Computed values

crystal & symmetry & system & method & remark & N(E) within ~0.4 eV of E_F [states/eV per atom] \\
\hline
Ta3RuSe8 & Cm & Sb substituting for Se (site 3 of 4), 1 in 16 & DFT (LDA) & doubtful: the cells may differ in a second way, such as a distortion that only some of them made, so their differences needn't come from the stated change & 0.462 \\
Ni4 Pd1 Ti1 & F-43m, cubic & neutral Pd-on-Ti antisite defect, 24 atoms per supercell & OFR2 & - & 1.179 \\